Calculated properties

When CuIrCoSn (F4̄3m) is calculated with RPA@PBEsol (remark: doubtful: it includes the strain energy of another functional's geometry), the formation energy is -0.01 eV/atom.
When In₂SbAsS₆Se₂ (P1) is calculated with PBEsol, the formation energy is -0.19 eV/atom.
We ran r2SCAN+rVV10 on AsF4 (P1) and found that its calculated smallest direct gap is 5.740 eV.
We ran GW (G₀W₀@r2SCAN) on BeCdGeO₄ (I4̄) and found that its calculated smallest direct gap is 4.969 eV.